Computed values

Task: estimate the GGA-PBEsol result for Ta₃NbO₁₀ in Pmm2, orthorhombic.
Answer: V/N 12 Å3/atom

Q: What does MACE-MPA-0 (machine-learned potential) give for Cu3HgC in Pm-3m?
A: The V/N is 13 Å3/atom.

Q: What does GGA-PBEsol give for VWGe₂Si₂ in P4/mmm, tetragonal?
A: The V/N is 14 Å3/atom.

Q: What does r²SCAN give for Al₅GaN₆ in P3m1, trigonal?
A: The V/N is 11 Å3/atom.